the gas-phase reaction SiMe3Br → SiMe3 + Br was studied in PBE0-D3(BJ), where its bond dissociation enthalpy at 298 K equals 411.5 kJ/mol and its reaction entropy at 298 K and 1 bar equals 138 J/(mol K).

Within r²SCAN-D4//PBE0-D3(BJ), the gas-phase reaction SnMe(NMe2)3 → Sn(NMe2)3 + Me is found to have a bond dissociation enthalpy at 298 K of 211.7 kJ/mol.

Within ωB97M(2)//PBE0-D3(BJ), the gas-phase reaction Mn(EtCp)2 → Mn(EtCp) + EtCp (remark: not checked against measurements; the functionals disagree widely; far from the other functionals; a ground state's spin is unsure) is found to have a bond dissociation enthalpy at 298 K of 402.5 kJ/mol.

the gas-phase reaction TiCpCl3 → TiCl3 + Cp was studied in PBE0-D3(BJ) (remark: not checked against measurements), where its bond dissociation enthalpy at 298 K equals 301.6 kJ/mol and its reaction entropy at 298 K and 1 bar equals 219 J/(mol K).

Within ωB97M-V//PBE0-D3(BJ), the gas-phase reaction InMe3(OH2) → InMe3 + H2O (remark: this method missed its lab check) is found to have a bond dissociation enthalpy at 298 K of 38.3 kJ/mol, a Gibbs energy of reaction at 298 K and 1 bar of 3 kJ/mol, a Gibbs energy of reaction at 500 K and 1 bar of -22 kJ/mol and a Gibbs energy of reaction at 700 K and 1 bar of -46 kJ/mol.

Within ωB97M(2)//PBE0-D3(BJ), the gas-phase reaction BiMe2(hmds) → BiMe2 + hmds (hmds: bis(trimethylsilyl)amido) (remark: not checked against measurements) is found to have a bond dissociation enthalpy at 298 K of 262.3 kJ/mol.

Within CCSD(T)//PBE0-D3(BJ), the gas-phase reaction Mo(iBu)F5 → MoF5 + iBu is found to have a bond dissociation enthalpy at 298 K of 122.6 kJ/mol.

the gas-phase reaction YPh3 → YPh2 + Ph was studied in r²SCAN-D4//PBE0-D3(BJ) (remark: not checked against measurements), where its bond dissociation enthalpy at 298 K equals 309.7 kJ/mol.

the gas-phase reaction GaEt3(CO) → GaEt3 + CO was studied in r²SCAN-D4//PBE0-D3(BJ) (remark: this method missed its lab check), where its bond dissociation enthalpy at 298 K equals 24.8 kJ/mol.

Within PBE0-D3(BJ), the gas-phase reaction Sc(dmap)3 → Sc(dmap)2 + dmap (dmap: 1-dimethylamino-2-propoxo) (remark: not checked against measurements; the functionals disagree widely) is found to have a bond dissociation enthalpy at 298 K of 485.1 kJ/mol and a reaction entropy at 298 K and 1 bar of 239 J/(mol K).

Within CCSD(T)//PBE0-D3(BJ), the gas-phase reaction Pt(MeCp)Me3 → PtMe3 + MeCp (remark: not checked against measurements) is found to have a bond dissociation enthalpy at 298 K of 321.8 kJ/mol.

Within r²SCAN-D4//PBE0-D3(BJ), the gas-phase reaction NbCl4(NiPr2) → NbCl4 + NiPr2 (remark: not checked against measurements) is found to have a bond dissociation enthalpy at 298 K of 239.8 kJ/mol.

Within PBE0-D3(BJ), the gas-phase reaction SeMe(tBu) → SeMe + tBu is found to have a bond dissociation enthalpy at 298 K of 231.6 kJ/mol and a reaction entropy at 298 K and 1 bar of 185 J/(mol K).

the gas-phase reaction Cr(CO)5(NMe3) → Cr(CO)4(NMe3) + CO was studied in PBE0-D3(BJ) (remark: this method missed its lab check), where its bond dissociation enthalpy at 298 K equals 152.9 kJ/mol and its reaction entropy at 298 K and 1 bar equals 182 J/(mol K).

the gas-phase reaction TiCpCl3 → TiCpCl2 + Cl was studied in r²SCAN-D4//PBE0-D3(BJ), where its bond dissociation enthalpy at 298 K equals 375.9 kJ/mol.

Within ωB97M-V//PBE0-D3(BJ), the gas-phase reaction BMe2(OSiH3) → BMe(OSiH3) + Me (remark: not checked against measurements) is found to have a bond dissociation enthalpy at 298 K of 435.8 kJ/mol, a Gibbs energy of reaction at 298 K and 1 bar of 388 kJ/mol, a Gibbs energy of reaction at 500 K and 1 bar of 354 kJ/mol and a Gibbs energy of reaction at 700 K and 1 bar of 321 kJ/mol.

the gas-phase reaction Ti(OSiMe3)4 → Ti(OSiMe3)3 + OSiMe3 was studied in PBE0-D3(BJ) (remark: not checked against measurements), where its bond dissociation enthalpy at 298 K equals 479.8 kJ/mol and its reaction entropy at 298 K and 1 bar equals 243 J/(mol K).

Within PBE0-D3(BJ), the gas-phase reaction InH2(OiPr) → InH(OiPr) + H (remark: not checked against measurements) is found to have a bond dissociation enthalpy at 298 K of 275.7 kJ/mol and a reaction entropy at 298 K and 1 bar of 110 J/(mol K).

Within ωB97M-V//PBE0-D3(BJ), the gas-phase reaction GaMeCl2 → GaCl2 + Me (remark: not checked against measurements) is found to have a bond dissociation enthalpy at 298 K of 315.6 kJ/mol, a Gibbs energy of reaction at 298 K and 1 bar of 272 kJ/mol, a Gibbs energy of reaction at 500 K and 1 bar of 241 kJ/mol and a Gibbs energy of reaction at 700 K and 1 bar of 210 kJ/mol.

Within r²SCAN-D4//PBE0-D3(BJ), the gas-phase reaction Hf(OMe)4(CO) → Hf(OMe)4 + CO (remark: not checked against measurements) is found to have a bond dissociation enthalpy at 298 K of 9.1 kJ/mol.

Within CCSD(T)//PBE0-D3(BJ), the gas-phase reaction CF → C + F is found to have a bond dissociation enthalpy at 298 K of 539.5 kJ/mol.

Within CCSD(T)//PBE0-D3(BJ), the gas-phase reaction ScCl3(py) → ScCl3 + pyridine (py: pyridine) (remark: not checked against measurements) is found to have a bond dissociation enthalpy at 298 K of 178.7 kJ/mol.

Within ωB97M(2)//PBE0-D3(BJ), the gas-phase reaction ZnH(OMe) → Zn(OMe) + H is found to have a bond dissociation enthalpy at 298 K of 340.1 kJ/mol.

Within PBE0-D3(BJ), the gas-phase reaction TiCl3(OCH2CF3) → TiCl3 + OCH2CF3 (remark: not checked against measurements) is found to have a bond dissociation enthalpy at 298 K of 369.0 kJ/mol and a reaction entropy at 298 K and 1 bar of 172 J/(mol K).

the gas-phase reaction GaH2(NEt2) → GaH(NEt2) + H was studied in ωB97M(2)//PBE0-D3(BJ) (remark: not checked against measurements), where its bond dissociation enthalpy at 298 K equals 344.2 kJ/mol.

Within PBE0-D3(BJ), the gas-phase reaction MgCp(hmds) → MgCp + hmds (hmds: bis(trimethylsilyl)amido) (remark: not checked against measurements) is found to have a bond dissociation enthalpy at 298 K of 381.9 kJ/mol and a reaction entropy at 298 K and 1 bar of 180 J/(mol K).

the gas-phase reaction Sc(acnac)3 → Sc(acnac)2 + acnac (acnac: 4-methylamino-3-penten-2-onato) was studied in r²SCAN-D4//PBE0-D3(BJ) (remark: not checked against measurements; the functionals disagree widely), where its bond dissociation enthalpy at 298 K equals 401.1 kJ/mol.

Within ωB97M(2)//PBE0-D3(BJ), the gas-phase reaction ZrEt(OMe)3 → ZrEt(OMe)2 + OMe (remark: not checked against measurements) is found to have a bond dissociation enthalpy at 298 K of 494.0 kJ/mol.

the gas-phase reaction ZnCl2(NH2Me) → ZnCl2 + MeNH2 was studied in PBE0-D3(BJ) (remark: not checked against measurements), where its bond dissociation enthalpy at 298 K equals 95.4 kJ/mol and its reaction entropy at 298 K and 1 bar equals 122 J/(mol K).

Within CCSD(T)//PBE0-D3(BJ), the gas-phase reaction SeHCl → SeCl + H is found to have a bond dissociation enthalpy at 298 K of 300.2 kJ/mol.

the gas-phase reaction WPhF5 → WF5 + Ph was studied in PBE0-D3(BJ) (remark: not checked against measurements), where its bond dissociation enthalpy at 298 K equals 236.4 kJ/mol and its reaction entropy at 298 K and 1 bar equals 191 J/(mol K).

the gas-phase reaction GaH3(NH3) → GaH3 + NH3 was studied in ωB97M-V//PBE0-D3(BJ) (remark: this method missed its lab check), where its bond dissociation enthalpy at 298 K equals 81.4 kJ/mol, its Gibbs energy of reaction at 298 K and 1 bar equals 43 kJ/mol, its Gibbs energy of reaction at 500 K and 1 bar equals 18 kJ/mol and its Gibbs energy of reaction at 700 K and 1 bar equals -8 kJ/mol.